Computed values

formula & space group & case & experiment & theory & remark & result \\
\hline
monoclinic InS$_{2}$ & C2/m, #12 & - & - & r²SCAN+rVV10 & - & mass per unit volume 4.36 g/cm3; formation energy with respect to competing phases 74 meV/atom; cohesive energy per atom 3.50 eV per atom \\
cubic Ta$_{3}$Al$_{2}$C & P4$_{1}$32, #213 & - & - & DFT-r2SCAN & - & mass per unit volume 11.51 g/cm3; formation energy with respect to competing phases -3 meV/atom; cohesive energy per atom 6.94 eV per atom; DOS at E$_{F}$ 0.28 per eV per atom \\
X2-Sc$_{2}$SiO$_{5}$ & - & - & - & r²SCAN+rVV10 & - & volume 12 A^3/atom \\
hexagonal ThAl$_{3}$(0001) slab & P6$_{3}$/mmc, #194 & - & - & DFT-r2SCAN & - & work function Φ 3.8 eV \\
triclinic SrMg$_{8}$Zn$_{15}$S$_{24}$ & P1, #1 & - & - & r²SCANh & - & volume 21 A^3/atom \\
ScMoN & P4/nmm & - & - & DFT-r2SCAN & - & volume 13 A^3/atom \\
cubic MnFeCo$_{2}$ & Fm-3m, #225 & elements: metals & - & DFT-r2SCAN & - & minimum site-exchange energy of two unlike atoms 0.00 eV \\
orthorhombic Mg$_{2}$AlAsN$_{4}$ & Pmn2$_{1}$, #31 & - & - & DFT-HSE06 & - & E$_{f}$ -0.8 eV per atom \\
monoclinic La$_{4}$PdCu$_{3}$ & Pm, #6 & - & - & DFT-r2SCAN & - & magnetization M 0.0 μB/atom \\
chalcopyrite MgGeAs$_{2}$ & - & - & - & r²SCAN+rVV10 & - & mass per unit volume 4.20 g/cm3; formation energy with respect to competing phases 13 meV/atom; cohesive energy per atom 3.35 eV per atom \\
orthorhombic Sc$_{24}$Ti$_{8}$N$_{33}$ & Fmm2, #42 & no spin & - & DFT-r2SCAN & - & E$_{f}$ -2.0 eV per atom \\
monoclinic Zr$_{2}$TiN$_{2}$ & C2/m, #12 & sulfur in an interstitial position & - & DFT-r2SCAN & with one N atom pushed out of its site, with the framework broken & S–host binding energy for a single guest atom 0.76 eV \\
Al7C3N3 & P63mc & - & density = 3.046 g/cm³ & DFT-r2SCAN & - & mass per unit volume 3.09 g/cm3; formation energy with respect to competing phases 71 meV/atom; cohesive energy per atom 5.60 eV per atom \\
orthorhombic Nb$_{2}$N$_{3}$ & Pnma, #62 & isolated Zr impurity & - & DFT-r2SCAN & - & solution energy of Zr relative to its pure element -4.04 eV; solution enthalpy ΔH$_{sol}$ of Zr at the solid solubility limit 0.06 eV; volume change per Zr solute atom 2.9 Å3 \\
A15 Nb$_{3}$Au(211) slab & - & - & - & DFT-r2SCAN & - & r2SCAN energy change on adsorption of CH$_{4}$ without dissociation -0.33 eV \\
hexagonal Hf$_{2}$Se & P6$_{3}$/mmc, #194 & - & - & DFT-r2SCAN & - & magnetization M 0.0 μB/atom \\
orthorhombic Zr$_{2}$TaC$_{2}$ & Pmmm, #47 & - & - & DFT-r2SCAN & - & shear modulus 130 GPa; Young's modulus of elasticity 325 GPa \\
tetragonal CoAl$_{5}$ & I4/mcm, #140 & neon in an interstitial position & - & DFT-r2SCAN & - & Ne–host binding energy for a single guest atom -3.72 eV; lattice volume expansion due to a single neon interstitial 14.5 Å3; Δμ$_{tot}$ of the cell upon incorporation of a single Ne atom 0.00 Bohr magnetons \\
cubic Ca$_{4}$Al$_{6}$O$_{12}$Te & I-43m, #217 & - & - & DFT-r2SCAN & - & E$_{f}$ -3.2 eV per atom \\
hexagonal W$_{3}$MoSe$_{8}$ & P-6m2, #187 & carbon-for-selenium substitution & - & r²SCAN+rVV10, against HSE06's band edges & - & acceptor level position above E$_{v}$ 0.98 eV; distance of the deepest charge transition level from the closer band edge 0.45 eV \\
hexagonal Tb$_{2}$MnIr$_{3}$ & P6$_{3}$/mmc, #194 & neutral vacant manganese site & - & DFT-r2SCAN & 4f moments left out & change in total cell magnetization due to one vacancy 2.83 Bohr magnetons \\
rhombohedral CsBiF$_{6}$ & R-3, #148 & - & - & r²SCAN+rVV10 & - & bulk elastic modulus 19 GPa \\
tetragonal InAlSb$_{2}$(112) slab & P-4m2, #115 & - & - & DFT-r2SCAN & - & r2SCAN energy change on adsorption of CH$_{4}$ without dissociation -0.09 eV \\
rhombohedral GeAs$_{2}$Se$_{4}$ & R-3m, #166 & - & - & DFT-HSE06 & - & computed lowest direct bandgap 0.85 eV \\